First-principles data

Calculations on CsCl-type PrCd with r²SCAN yield a number of electrons in occupied 5d states per Pr atom of 2.6, a mean energy of the filled praseodymium 5d states measured from the Fermi level of -1.36 eV, a number of electrons in occupied 4d states per Cd atom of 9.9 and a mean energy of the filled cadmium 4d states measured from the Fermi level of -8.92 eV.

With r2SCAN+rVV10, we obtain for C12H12AgN3O3S in P-1 a number of electrons in occupied 2p states per N atom of 3.0, an occupied N 2p band centre relative to the VBM of -5.32 eV, a number of electrons in occupied 1s states per H atom of 0.7, an occupied H 1s band centre relative to the VBM of -6.13 eV, a number of electrons in occupied 3p states per S atom of 3.9 and an occupied S 3p band centre relative to the VBM of -3.14 eV.

With r²SCAN, we obtain for rhombohedral AgSn(SO4)2 in R-3 a number of electrons in occupied 4d states per Ag atom of 10, an occupied Ag 4d band centre relative to the VBM of -2.41 eV, a number of electrons in occupied 5s states per Sn atom of 1.3, an occupied Sn 5s band centre relative to the VBM of -5.45 eV, a number of electrons in occupied 5p states per Sn atom of 0.9 and an occupied Sn 5p band centre relative to the VBM of -7.79 eV.

With r²SCAN, we obtain for GdAlO3 perovskite a number of electrons in occupied 2p states per O atom of 5.0 and an occupied O 2p band centre relative to the VBM of -2.09 eV.

Calculations on triclinic In3AsSe6 in P-1 with r2SCAN+rVV10 yield a number of electrons in occupied 5s states per In atom of 1.0, an occupied In 5s band centre relative to the VBM of -5.92 eV, a number of electrons in occupied 5p states per In atom of 1.6, a number of electrons in occupied 4s states per As atom of 1.9, an occupied As 4s band centre relative to the VBM of -10.00 eV and a number of electrons in occupied 4p states per As atom of 2.7.

Calculations on orthorhombic CaYGa3O7 in Cmm2 with r²SCAN yield a number of electrons in occupied 2p states per O atom of 5.0 and an occupied O 2p band centre relative to the VBM of -1.76 eV.

Calculations on C14H32I4P2Se2 in P-1 with r2SCAN+rVV10 yield a number of electrons in occupied 5p states per I atom of 5.2 and an occupied I 5p band centre relative to the VBM of -1.56 eV.

With r²SCAN, we obtain for monoclinic Pd5Zn2 in C2/c a number of electrons in occupied 4d states per Pd atom of 9.5, a mean energy of the filled palladium 4d states measured from the Fermi level of -2.54 eV, a number of electrons in occupied 3d states per Zn atom of 10 and a mean energy of the filled zinc 3d states measured from the Fermi level of -7.01 eV.

With r2SCAN+rVV10, we obtain for rhombohedral SrAg2PbCl6 in R-3 a number of electrons in occupied 4d states per Ag atom of 9.9, an occupied Ag 4d band centre relative to the VBM of -1.66 eV, a number of electrons in occupied 6s states per Pb atom of 2.0, an occupied Pb 6s band centre relative to the VBM of -6.39 eV, a number of electrons in occupied 6p states per Pb atom of 1.2 and a number of electrons in occupied 3p states per Cl atom of 5.6.

With r²SCAN, we obtain for rhombohedral Ca2Cu5Zn12 in R-3m a number of electrons in occupied 3d states per Cu atom of 9.8, a mean energy of the filled copper 3d states measured from the Fermi level of -3.26 eV, a number of electrons in occupied 3d states per Zn atom of 10 and a mean energy of the filled zinc 3d states measured from the Fermi level of -7.63 eV.

With r²SCAN, we obtain for monoclinic Sc2Zn3Ga2 in C2/m a number of electrons in occupied 4p states per Ga atom of 3.1 and a mean energy of the filled gallium 4p states measured from the Fermi level of -2.91 eV.

With r2SCAN+rVV10, we obtain for monoclinic C14H6N4O7 in P21 a number of electrons in occupied 2p states per C atom of 2.6, an occupied C 2p band centre relative to the VBM of -4.93 eV, a number of electrons in occupied 1s states per H atom of 0.7, an occupied H 1s band centre relative to the VBM of -5.20 eV, a number of electrons in occupied 2p states per O atom of 4.3 and an occupied O 2p band centre relative to the VBM of -3.90 eV.

Calculations on LaNiOs in Imma with r²SCAN yield a number of electrons in occupied 5d states per Os atom of 7.0 and a mean energy of the filled osmium 5d states measured from the Fermi level of -2.61 eV.

Calculations on Pt2Bi3Sb in P21 with r2SCAN+rVV10 yield a number of electrons in occupied 5d states per Pt atom of 9.0, a mean energy of the filled platinum 5d states measured from the Fermi level of -3.64 eV, a number of electrons in occupied 6s states per Bi atom of 1.8, a mean energy of the filled bismuth 6s states measured from the Fermi level of -11.00 eV, a number of electrons in occupied 6p states per Bi atom of 3.1 and a mean energy of the filled bismuth 6p states measured from the Fermi level of -3.09 eV.

Calculations on hexagonal Tm5Zr3Ni16As12 in P-62m with r²SCAN yield a number of electrons in occupied 5d states per Tm atom of 2.3, a number of electrons in occupied 4d states per Zr atom of 3.3, a mean energy of the filled zirconium 4d states measured from the Fermi level of -3.15 eV, a number of electrons in occupied 3d states per Ni atom of 8.9, a mean energy of the filled nickel 3d states measured from the Fermi level of -2.14 eV and a number of electrons in occupied 4s states per As atom of 1.5.

Calculations on KTlNbCl6 in P-31c with r2SCAN+rVV10 yield a number of electrons in occupied 3p states per K atom of 6.0, an occupied K 3p band centre relative to the VBM of -13.83 eV, a number of electrons in occupied 6s states per Tl atom of 2.0, an occupied Tl 6s band centre relative to the VBM of -4.68 eV, a number of electrons in occupied 6p states per Tl atom of 0.7 and a number of electrons in occupied 4d states per Nb atom of 3.5.

Calculations on tetragonal ScCo4Ge2 in P42/mnm with r²SCAN yield a number of electrons in occupied 4p states per Ge atom of 3.3 and a mean energy of the filled germanium 4p states measured from the Fermi level of -3.91 eV.

Calculations on monoclinic CuPdTe3 in P21/m with r2SCAN+rVV10 yield a number of electrons in occupied 5p states per Te atom of 4.2 and a mean energy of the filled tellurium 5p states measured from the Fermi level of -3.36 eV.

Calculations on tetragonal PuSbTe in P4/nmm with r2SCAN+rVV10 yield a number of electrons in occupied 6d states per Pu atom of 2.4, a number of electrons in occupied 5f states per Pu atom of 5.4, a mean energy of the filled plutonium 5f states measured from the Fermi level of -1.11 eV, a number of electrons in occupied 5s states per Sb atom of 1.6, a mean energy of the filled antimony 5s states measured from the Fermi level of -9.13 eV and a number of electrons in occupied 5p states per Sb atom of 3.2.

Calculations on TaNbB3 in Cmcm with r²SCAN yield a number of electrons in occupied 5d states per Ta atom of 4.0, a mean energy of the filled tantalum 5d states measured from the Fermi level of -3.71 eV, a number of electrons in occupied 4d states per Nb atom of 4.1, a mean energy of the filled niobium 4d states measured from the Fermi level of -4.47 eV, a number of electrons in occupied 2p states per B atom of 2.5 and a mean energy of the filled boron 2p states measured from the Fermi level of -5.74 eV.

With r2SCAN+rVV10, we obtain for trigonal Cs2In6Ge3Te14 in P-3m1 a number of electrons in occupied 5p states per Cs atom of 6.0, an occupied Cs 5p band centre relative to the VBM of -8.66 eV, a number of electrons in occupied 5s states per In atom of 1.1, an occupied In 5s band centre relative to the VBM of -5.97 eV, a number of electrons in occupied 5p states per In atom of 1.8 and a number of electrons in occupied 4s states per Ge atom of 1.6.

Calculations on Ba3LaTe4 in Cmmm with r2SCAN+rVV10 yield a number of electrons in occupied 5p states per Ba atom of 6.0, a mean energy of the filled barium 5p states measured from the Fermi level of -14.58 eV, a number of electrons in occupied 5d states per La atom of 2.0, a number of electrons in occupied 4f states per La atom of 0.2, a mean energy of the filled lanthanum 4f states measured from the Fermi level of -2.67 eV and a number of electrons in occupied 5s states per Te atom of 1.8.

Calculations on orthorhombic NaTl2SrBr5 in Cmc21 with r2SCAN+rVV10 yield a number of electrons in occupied 6s states per Tl atom of 2.0, an occupied Tl 6s band centre relative to the VBM of -3.47 eV, a number of electrons in occupied 6p states per Tl atom of 0.8, a number of electrons in occupied 4p states per Br atom of 5.6 and an occupied Br 4p band centre relative to the VBM of -1.60 eV.

Calculations on cubic Cs2KRhH6 in Fm-3m with r²SCAN yield a number of electrons in occupied 1s states per H atom of 1.3 and an occupied H 1s band centre relative to the VBM of -1.85 eV.

Calculations on trigonal LiAcPt2Ge2 in P-3m1 with r²SCAN yield a number of electrons in occupied 4s states per Ge atom of 1.4, a mean energy of the filled germanium 4s states measured from the Fermi level of -9.08 eV, a number of electrons in occupied 4p states per Ge atom of 2.9 and a mean energy of the filled germanium 4p states measured from the Fermi level of -3.48 eV.

With r²SCAN, we obtain for cubic La4MgNi in F-43m a number of electrons in occupied 5d states per La atom of 2.4, a mean energy of the filled lanthanum 5d states measured from the Fermi level of -1.24 eV, a number of electrons in occupied 4f states per La atom of 0.1, a mean energy of the filled lanthanum 4f states measured from the Fermi level of -1.07 eV, a number of electrons in occupied 3d states per Ni atom of 8.8 and a mean energy of the filled nickel 3d states measured from the Fermi level of -2.08 eV.

With r²SCAN, we obtain for orthorhombic AcZrAsO2 in Cmcm a number of electrons in occupied 6d states per Ac atom of 1.2, a mean energy of the filled actinium 6d states measured from the Fermi level of -3.66 eV, a number of electrons in occupied 5f states per Ac atom of 0.4, a mean energy of the filled actinium 5f states measured from the Fermi level of -3.12 eV, a number of electrons in occupied 4d states per Zr atom of 2.4 and a mean energy of the filled zirconium 4d states measured from the Fermi level of -3.28 eV.

Calculations on orthorhombic NaPbCl3 in Cmcm with r2SCAN+rVV10 yield a number of electrons in occupied 6s states per Pb atom of 2.0, an occupied Pb 6s band centre relative to the VBM of -6.05 eV, a number of electrons in occupied 6p states per Pb atom of 1.3, a number of electrons in occupied 3p states per Cl atom of 5.6 and an occupied Cl 3p band centre relative to the VBM of -2.03 eV.

With r²SCAN, we obtain for kappa-phase Hf9Mo4P a number of electrons in occupied 5d states per Hf atom of 3.0, a mean energy of the filled hafnium 5d states measured from the Fermi level of -1.88 eV, a number of electrons in occupied 4d states per Mo atom of 5.3, a mean energy of the filled molybdenum 4d states measured from the Fermi level of -2.21 eV, a number of electrons in occupied 3p states per P atom of 3.8 and a mean energy of the filled phosphorus 3p states measured from the Fermi level of -4.49 eV.

Calculations on C12H20N2OSi in P21 with r2SCAN+rVV10 yield a number of electrons in occupied 2p states per C atom of 3.0, an occupied C 2p band centre relative to the VBM of -4.33 eV, a number of electrons in occupied 2p states per O atom of 4.8 and an occupied O 2p band centre relative to the VBM of -3.58 eV.

With r²SCAN, we obtain for cubic Na4HF3 in Pm-3m a number of electrons in occupied 1s states per H atom of 1.6, an occupied H 1s band centre relative to the VBM of -0.16 eV, a number of electrons in occupied 2p states per F atom of 5.8 and an occupied F 2p band centre relative to the VBM of -2.94 eV.

With r2SCAN+rVV10, we obtain for monoclinic Cs3CePu2Te6 in C2/m a number of electrons in occupied 5f states per Pu atom of 5.3, an occupied Pu 5f band centre relative to the VBM of -1.05 eV, a number of electrons in occupied 5s states per Te atom of 1.7, an occupied Te 5s band centre relative to the VBM of -10.60 eV, a number of electrons in occupied 5p states per Te atom of 4.7 and an occupied Te 5p band centre relative to the VBM of -2.07 eV.